DFT results

| Compound | Space group | Case | Method | Remark | Result |
|---|---|---|---|---|---|
| CaBe2Ge2-type Pd2Sb2Sr(100) surface | - | 6.9 Å film | r2SCAN+SOC | - | electronic density of states near the Fermi level (within about 0.2 eV) 0.647 states/eV per atom |
| La3Sn2Zn2 | Immm | - | WC | - | electronic density of states near the Fermi level (within about 0.2 eV) 0.882 states/eV per atom |
| platinum monoboride(100) surface | I4/mmm | 7.6 Å film | HSE06 | - | electronic density of states near the Fermi level (within about 0.2 eV) 0.409 states/eV per atom |
| HfPd4Pt3 | Immm | - | OFR2 | - | electronic density of states near the Fermi level (within about 0.2 eV) 0.882 states/eV per atom |
| Au4Ca5Pd | - | (110) film, about 8 Å thick, with Ag for the outermost Au | optPBE-vdW | - | electronic density of states near the Fermi level (within about 0.2 eV) 0.609 states/eV per atom |
| HfPd2Ti3(110) surface | P4mm | 4.4 Å film | HSE06 | - | electronic density of states near the Fermi level (within about 0.2 eV) 0.781 states/eV per atom |
| Mo2Nb3Ru | - | (010) film, about 14 Å thick ({110} on the underlying cubic axes) | LDA | doubtful | electronic density of states near the Fermi level (within about 0.2 eV) 0.731 states/eV per atom |
| C3Hf2Nb(10-10) surface | P-3m1 | 11.1 Å film | PBEsol | - | electronic density of states near the Fermi level (within about 0.2 eV) 0.344 states/eV per atom |
| AlInPt4Y2 | - | (10-10) film, about 8 Å thick, with Co for the outermost Pt | HSE06 | - | electronic density of states near the Fermi level (within about 0.2 eV) 0.433 states/eV per atom; spin polarization near the Fermi level -2.68 %; largest local magnetic moment (spin contribution) 1.923 μB |
| Bi3S4 | R-3m | sheet, 1 layer | HSEsol | - | electronic density of states near the Fermi level (within about 0.2 eV) 0.275 states/eV per atom |
| Mo2Ta3W | P4/mmm | - | PBEsol | - | electronic density of states near the Fermi level (within about 0.2 eV) 0.679 states/eV per atom; modulus of rigidity (Hill average) 82.28 GPa; modulus of elasticity (Hill average) 222.6 GPa; elastic stiffness c11 399.9 GPa; elastic stiffness c12 176.5 GPa; elastic stiffness c13 178.0 GPa |
| Al8FeRh2 | - | (001) film, about 11 Å thick (on the ordered crystal's own axes) | HISS | not the ground state | electronic density of states near the Fermi level (within about 0.2 eV) 0.206 states/eV per atom; largest local magnetic moment (spin contribution) 2.385 μB |